Calculated properties

When PbZnSSe (R-3m, No. 166) is calculated with PET-MAD-S 1.6 (machine-learned potential), the volume is 22.3 Å³ per atom. When Mg2Cd2S3Se (Cmm2, No. 35) is calculated with PBEsol, the energy of formation is -0.98 eV per atom. We ran PET-MAD-S 1.6+D3(BJ) (machine-learned potential) on Zr2PtS4Se2 (Cm) and found that its shear modulus (Hill average) is 21.43 GPa, its Young's modulus (Hill average) is 53.88 GPa and its Poisson's ratio (Hill average) is 0.257. When ZrWSe2Te2 (P-3m1, No. 164) is calculated with r²SCAN+rVV10, the density is 7.580 g/cm³, the mean distance to the nearest neighbour is 2.726 Å, the lattice constant a is 3.653 Å, the lattice constant c is 13.05 Å and the mean distance from the W site to its 6 nearest neighbours is 2.591 Å. We ran HISS on Sr2YScAg4Zn4 (C2/m, No. 12) and found that its volume is 23.6 Å³ per atom. We ran HSE06 on Hf6Sn2As (hafnium tin arsenide) (P-62m, No. 189) and found that its volume is 21.0 Å³ per atom. We ran r2SCAN on BaScAgSe3 (P21/m) (+1.6% biaxial strain in the (001) plane) and found that its lattice constant a is 8.476 Å, its lattice constant b is 4.221 Å, its lattice constant c is 9.366 Å, its density is 5.477 g/cm³, its mean distance to the nearest neighbour is 2.770 Å and its shortest distance from Ba to its first shell of neighbours is 3.295 Å. We ran HSE06 on CsHgTlCl6 (P312) (+1% uniaxial strain along [11-20]) and found that its volume is 35.7 Å³ per atom.